{"formula": "VNbC2", "sg": "P-6m2", "xc": "rSCAN", "density of electronic states g(E) within roughly 0.2 eV on either side of the Fermi level [states/eV per atom]": 0.568, "⟨v_F⟩ [10⁵ m/s]": 4.508}
{"formula": "HfSi4C3Ge2", "sg": "I-4m2", "case": "-1% uniaxial strain along [001]", "xc": "PBEsol", "calculated E_gap [eV]": 0.00}